Computed values

compound	space group	theory	result
BaZnCm2S5	I4/mcm	DFT (r2SCAN)	conduction-band effective mass parallel to the ab plane 0.49 m0; c-axis electron effective mass 1.5 m0
C14H14N2O4	P-1	r²SCAN+rVV10	me* at 14° from b 2.5 m0; electron eff. mass (15° off the (100) normal) 7.2 m0